Formula; Symmetry; Method; Heat of formation [eV atom⁻¹]
rhombohedral K2CaSc2S5; R3m; r2SCAN+rVV10; -2.08
tetragonal TiV3C4; I4/mmm; r²SCAN; -0.64